PBEsol ΔSCF on r2SCAN+rVV10 geometries predicts that a C atom (in C2H8NSi; bonded to 3 H and C) of the adsorbed product of the step O-SiH2(NEt2)* → O-SiH2(NHEt)* + CH2=CH2 (earlier: SiH2(NEt2)2 binds at O-H and loses NEt2 as HNEt2) on (101) surface of α-cristobalite SiO<sub>2</sub> with a single-silanol density of 4.9 nm⁻² (surface coverage 0.61 nm⁻²) (remark: its lab check passed, but had no case like this; the product may have lower forms) has an E<sub>B</sub>(C 1s) (adsorbate-free surface E<sub>vac</sub> = 0, calibrated to one experimental line) of 290.46 eV.
r2SCAN ΔSCF on r2SCAN+rVV10 geometries predicts that a C atom (bonded to 2 C and N, and to Rh of the surface) of intact adsorbed aniline on clean (111) surface of rhodium (surface coverage 1.01 nm⁻²) (remark: its lab check passed, but had no case like this) has a C 1s core-electron binding energy (CEBE) from E<sub>F</sub> on a scale anchored to one measured line of 285.71 eV.
HSE06 ΔSCF on r2SCAN+rVV10 geometries gives a C atom (bonded to 3 H and N; one of 6 alike) of intact adsorbed In(NMe2)3 on bare amorphous InGaZnO4 (coverage 0.86 per nm²) (remark: its lab check passed, but had no case like this; one small patch, and a learned potential made the glass) an E<sub>B</sub>(C 1s) (adsorbate-free surface E<sub>vac</sub> = 0, calibrated to one experimental line) of 291.47 eV.
RPBE ΔSCF on r2SCAN+rVV10 geometries gives a C atom (bonded to 2 H, N and C) of gaseous ethylmethylamine (HNEtMe) (isolated, in vacuum) a C 1s XPS binding energy on the vacuum scale with single-line experimental calibration of 291.26 eV and a shift in C 1s core ionisation energy relative to carbon attached to 4 H in CH<sub>4</sub> gas of 0.42 eV.
RPBE ΔSCF on r2SCAN+rVV10 geometries gives a C atom (in C5O5W; bonded to O and W; one of 3 alike) of reacted W(CO)6 (split into C5O5W (on Cu) and CO (on Cu)) on clean (111) surface of copper (surface coverage 1.14 nm⁻²) (remark: its lab check passed, but had no case like this; other products may be lower) a C 1s core-electron binding energy (CEBE) from E<sub>F</sub> on a scale anchored to one measured line of 285.84 eV.
r2SCAN ΔSCF on r2SCAN+rVV10 geometries predicts that a C atom (in C6H16HfN2; bonded to 2 H, N and C; one of 2 alike) of the adsorbed product of the step O-H* + O-Hf(NEtMe)3* → (O)2Hf(NEtMe)2* + HNEtMe (earlier: Hf(NEtMe)4 binds at O-H and loses NEtMe as HNEtMe) on (2×1)-reconstructed Si(100) surface with one Si–OH and one Si–H per dimer, all Si–OH on the same side of the row (surface coverage 0.85 nm⁻²) (remark: its lab check passed, but had no case like this; the product may have lower forms) has an E<sub>B</sub>(C 1s) (adsorbate-free surface E<sub>vac</sub> = 0, calibrated to one experimental line) of 290.29 eV.
RPBE ΔSCF on r2SCAN+rVV10 geometries predicts that a C atom (in C7H18NSi, which has no bond to the surface; bonded to 3 H and Si; C-Si 1.87 Å) of reacted trimethyl(pyrrolidino)silane (turned into C7H18NSi (with H from the slab, with no bond to the surface)) on TiN(111) with a mixed O/OH termination (O:OH = 2:1) filling all sites of the next N layer (surface coverage 1.08 nm⁻²) (remark: its lab check passed, but had no case like this; an idealized termination; other products may be lower; a charge-transfer final state, so the main line may lie higher) has a C 1s core-electron binding energy (CEBE) from E<sub>F</sub> on a scale anchored to one measured line of 286.05 eV.
r2SCAN ΔSCF on r2SCAN+rVV10 geometries predicts that a C atom (bonded to 3 H and C; C-C 1.48 Å) of intact adsorbed acetylacetone (enol) on bare α-Al2O3(0001) (coverage 0.73 per nm²) (remark: at best metastable, as a reacted form is lower) has an E<sub>B</sub>(C 1s) (adsorbate-free surface E<sub>vac</sub> = 0, calibrated to one experimental line) of 290.65 eV.
r2SCAN ΔSCF on r2SCAN+rVV10 geometries predicts that a C atom (in C8H21N2Si; bonded to 3 C and N; C-C 1.52 to 1.53 Å, C-N 1.52 Å) of reacted SiH2(NHtBu)2 (split into C8H21N2Si (on Co and Si) and H (on Co and Si)) on bare CoSi2(111), ending in a Si-Co-Si trilayer (coverage 0.91 per nm²) (remark: its lab check passed, but had no case like this; other products may be lower) has a C 1s core-electron binding energy (CEBE) from E<sub>F</sub> on a scale anchored to one measured line of 286.10 eV.
PBEsol ΔSCF on r2SCAN+rVV10 geometries gives a C atom (in CH3; bonded to 3 H, and to Ir of the surface) of the adsorbed product of the step SiMe3* → SiMe2* + Me* (earlier: SiMe3(NMe2) dissociates at its bond to NMe2) on clean (111) surface of iridium (surface coverage 0.98 nm⁻²) (remark: its lab check passed, but had no case like this; the product may have lower forms) a C 1s core-electron binding energy (CEBE) from E<sub>F</sub> on a scale anchored to one measured line of 282.96 eV.
HSE06 ΔSCF on r2SCAN+rVV10 geometries predicts that a C atom (bonded to 3 H and C; one of 8 alike) of gaseous tetrakis(diethylamido)titanium (Ti(NEt2)4) (isolated, in vacuum) has a C 1s XPS binding energy on the vacuum scale with single-line experimental calibration of 289.96 eV and a shift in C 1s core ionisation energy relative to carbon attached to 4 H in CH<sub>4</sub> gas of -0.88 eV.
r2SCAN ΔSCF on r2SCAN+rVV10 geometries predicts that a C atom (bonded to O and Ru; one of 3 alike) of intact adsorbed tricarbonyl(1,3-cyclohexadiene)ruthenium on hydroxylated monoclinic HfO2(-111), with 2.3 terminal OH and 2.3 bridging OH per nm² (coverage 0.76 per nm²) (remark: its lab check passed, but had no case like this; less sure, as electrons probably drifted into a level that the hole pulls down) has an E<sub>B</sub>(C 1s) (adsorbate-free surface E<sub>vac</sub> = 0, calibrated to one experimental line) of 292.83 eV.
r2SCAN ΔSCF on r2SCAN+rVV10 geometries predicts that a C atom (in C2H4; bonded to 2 H and C, and to N of the surface) of reacted C2H4 (inserted into a surface Si-N bond) on amorphous Si<sub>3</sub>N<sub>4</sub> (NH<sub>2</sub>: 4.3 nm⁻², NH: 4.3 nm⁻²) (surface coverage 0.86 nm⁻²) (remark: its lab check passed, but had no case like this; one small patch, and a learned potential made the glass; the surface is metastable, as it has a lower form; other products may be lower) has an E<sub>B</sub>(C 1s) (adsorbate-free surface E<sub>vac</sub> = 0, calibrated to one experimental line) of 289.04 eV.
r2SCAN ΔSCF on r2SCAN+rVV10 geometries gives a C atom (in C5CrO5; bonded to Cr, and to 2 Ni and 2 Al of the surface) of reacted Cr(CO)6 (split into C5CrO5 (on Al and Ni) and CO (on Ni)) on clean NiAl(110) slab (surface coverage 1.08 nm⁻²) (remark: its lab check passed, but had no case like this; other products may be lower) a C 1s core-electron binding energy (CEBE) from E<sub>F</sub> on a scale anchored to one measured line of 282.69 eV.
RPBE ΔSCF on r2SCAN+rVV10 geometries gives a C atom (bonded to 3 H and C; C-C 1.49 Å) of gaseous acetylacetone (enol) (Hacac) (isolated, in vacuum) a C 1s XPS binding energy on the vacuum scale with single-line experimental calibration of 291.12 eV and a shift in C 1s core ionisation energy relative to carbon attached to 4 H in CH<sub>4</sub> gas of 0.28 eV.
r2SCAN ΔSCF on r2SCAN+rVV10 geometries gives a C atom (bonded to H and 2 C, and to W of the surface) of intact adsorbed Ru(EtCp)2 on clean (110) surface of tungsten (surface coverage 0.88 nm⁻²) (remark: its lab check passed, but had no case like this; partly dissociated, with a bond stretched by over 18%) a C 1s core-electron binding energy (CEBE) from E<sub>F</sub> on a scale anchored to one measured line of 283.82 eV.
r2SCAN ΔSCF on r2SCAN+rVV10 geometries predicts that a C atom (bonded to 3 H and C) of intact adsorbed EtOH on clean MgO(100) slab (surface coverage 0.71 nm⁻²) has an E<sub>B</sub>(C 1s) (adsorbate-free surface E<sub>vac</sub> = 0, calibrated to one experimental line) of 289.95 eV.
r2SCAN ΔSCF on r2SCAN+rVV10 geometries gives a C atom (bonded to 2 H, C and S; one of 2 alike) of gaseous diethyl sulfide (Et2S) (isolated, in vacuum) a C 1s XPS binding energy on the vacuum scale with single-line experimental calibration of 291.08 eV, a shift in C 1s core ionisation energy relative to carbon attached to 4 H in CH<sub>4</sub> gas of 0.24 eV, a ΔBE_initial(C 1s) vs. C bonded to 4 H in CH<sub>4</sub>(g) of 1.32 eV and a C 1s BE shift due to final-state effects, referenced to C with 4 bonded H neighbors in CH<sub>4</sub> vapor of -1.08 eV.
RPBE ΔSCF on r2SCAN+rVV10 geometries predicts that a C atom (bonded to O and 2 C, and to Si of the surface) of intact adsorbed hexafluoroacetylacetone (enol) on clean NiSi(010) (Pnma setting, b the shortest axis) (surface coverage 0.89 nm⁻²) (remark: its lab check passed, but had no case like this; the thin slab distorts; the surface is metastable, as it has a lower form) has a C 1s core-electron binding energy (CEBE) from E<sub>F</sub> on a scale anchored to one measured line of 286.44 eV.
PBEsol ΔSCF on r2SCAN+rVV10 geometries gives a C atom (bonded to 3 H and C) of intact adsorbed Pt(MeCp)Me3 on Ru(0001) surface with a 1/4 ML p(2×2) oxygen adlayer in hcp hollow sites (surface coverage 0.99 nm⁻²) (remark: its lab check passed, but had no case like this; partly dissociated, with a bond stretched by over 18%) a C 1s core-electron binding energy (CEBE) from E<sub>F</sub> on a scale anchored to one measured line of 284.90 eV.
PBEsol ΔSCF on r2SCAN+rVV10 geometries gives a C atom (in C4O4W; bonded to O and W) of the adsorbed product of the step W(CO)5* → W(CO)4* + CO* (earlier: W(CO)6 dissociates at its bond to CO) on clean (110) surface of molybdenum (surface coverage 0.89 nm⁻²) (remark: its lab check passed, but had no case like this; the product may have lower forms) a C 1s core-electron binding energy (CEBE) from E<sub>F</sub> on a scale anchored to one measured line of 285.62 eV.
r2SCAN ΔSCF on r2SCAN+rVV10 geometries gives a C atom (bonded to 3 C and S) of gaseous tert-butanethiol (tBuSH) (isolated molecule) a C 1s XPS binding energy on the vacuum scale with single-line experimental calibration of 291.52 eV, a shift in C 1s core ionisation energy relative to carbon attached to 4 H in CH<sub>4</sub> gas of 0.68 eV, a ΔBE_initial(C 1s) vs. C bonded to 4 H in CH<sub>4</sub>(g) of 1.99 eV and a C 1s BE shift due to final-state effects, referenced to C with 4 bonded H neighbors in CH<sub>4</sub> vapor of -1.31 eV.
HSE06 ΔSCF on r2SCAN+rVV10 geometries predicts that a C atom (in C2H6Ga; bonded to 3 H and Ga; one of 2 alike) of reacted GaMe3 (split into C2H6Ga (on Ge) and CH3 (on Si)) on Si<sub>0.5</sub>Ge<sub>0.5</sub>(100)-(2×1) with the dangling bond of every dimer atom saturated by one H (surface coverage 0.82 nm⁻²) (remark: its lab check passed, but had no case like this; one random arrangement of the alloy; other products may be lower) has an E<sub>B</sub>(C 1s) (adsorbate-free surface E<sub>vac</sub> = 0, calibrated to one experimental line) of 288.66 eV.
PBEsol ΔSCF on r2SCAN+rVV10 geometries gives a surface C atom (bonded to 4 C; 0.8 Å below the surface's top heavy atom; one of 16 alike) of diamond(100)-(2×1), with one H on each dimer atom a C 1s XPS binding energy on the vacuum scale with single-line experimental calibration of 288.51 eV and a ΔE<sub>B</sub>(C 1s) relative to the substrate line of 0.03 eV.